HSE06-D3(BJ) on r2SCAN+rVV10 geometries predicts that a bilayer of GaSe-type Ga2SeTe (Te-Ga-Ga-Se from the bottom) on SnSe2 midway between AbC AccA and AbC BaaB stacking (sites lettered from the bottom, anions in capitals, strained to a common lattice) (remark: not checked against measurements; sensitive to the layer spacing, which this method didn't relax) has an energy relative to AbC AccA stacking of 40.09 meV per unit cell.
rev-vdW-DF2 predicts that a bilayer of GaSe-type GaInS2 (S-In-Ga-S from the bottom) on PtSe2 in AbC CbbC stacking (sites lettered from the bottom, anions in capitals, strained to a common lattice) (remark: not checked against measurements; sensitive to the choice of valence shells) has an energy relative to AbC AccA stacking of 83.77 meV per unit cell and an interlayer separation measured between the facing planes of atoms of 3.671 angstrom.
HSE06-D3(BJ) on r2SCAN+rVV10 geometries gives a bilayer of GaSe-type Ga2SSe (S-Ga-Ga-Se from the bottom) on ZrS2 in AbC CbbC stacking (sites lettered from the bottom, anions in capitals, strained to a common lattice) (remark: not checked against measurements; sensitive to the layer spacing, which this method didn't relax) an energy relative to AbC AccA stacking of 101.97 meV per unit cell.